First-principles data

tetragonal Co2TmGe2 (I4/mmm, No. 139), (100) face, 3.9 Å thick by SOGGA (remark: doubtful) => mean density of states in a window of roughly ±0.2 eV centred on EF 2.621 states/eV per atom
tetragonal Ti5GeSb2 (I4/mcm, No. 140), (101) face, 9.2 Å thick by r2SCAN+D3(BJ)-ATM => mean density of states in a window of roughly ±0.2 eV centred on EF 1.036 states/eV per atom
rhombohedral Co2Fe2Ge (R-3m, No. 166), (0001) face, 4.1 Å thick by HSE06 => mean density of states in a window of roughly ±0.2 eV centred on EF 0.439 states/eV per atom, electron spin polarization in an energy window around EF -52.71 %, largest atomic spin magnetic moment 3.371 μB
hexagonal AlAg2Ba (P6_3/mmc, No. 194) by r2SCAN => mean density of states in a window of roughly ±0.2 eV centred on EF 0.519 states/eV per atom
orthorhombic Sn2Al2Sr3 (Immm, No. 71) by rev-vdW-DF2 => mean density of states in a window of roughly ±0.2 eV centred on EF 0.289 states/eV per atom
monoclinic GaFe5 (C2/m, No. 12) by HISS => mean density of states in a window of roughly ±0.2 eV centred on EF 0.315 states/eV per atom, electron spin polarization in an energy window around EF -36.15 %, largest atomic spin magnetic moment 3.057 μB
monoclinic BiGa2In6 (C2/m, No. 12), (010) face, 9.4 Å thick by HSE06 (remark: doubtful) => mean density of states in a window of roughly ±0.2 eV centred on EF 0.388 states/eV per atom
CoAg3Cu2 (C2/m), (110) surface, 10.3 Å film by vdW-DF-C09 => mean density of states in a window of roughly ±0.2 eV centred on EF 0.828 states/eV per atom, electron spin polarization in an energy window around EF -61.65 %, largest atomic spin magnetic moment 1.758 μB
tetragonal Ir5Mo4Mg (P4/mmm, No. 123) by r2SCAN+SOC => mean density of states in a window of roughly ±0.2 eV centred on EF 0.514 states/eV per atom
rhombohedral TiZrHf2N4 (R-3m, No. 166), (11-20) face, 4.7 Å thick by r2SCAN => mean density of states in a window of roughly ±0.2 eV centred on EF 0.612 states/eV per atom
cubic Bi3Ba (Pm-3m, No. 221) by vdW-DF3-opt2 => mean density of states in a window of roughly ±0.2 eV centred on EF 0.588 states/eV per atom
Zr6InC (R-3), (11-20) surface, 4.3 Å film by r2SCAN => mean density of states in a window of roughly ±0.2 eV centred on EF 0.924 states/eV per atom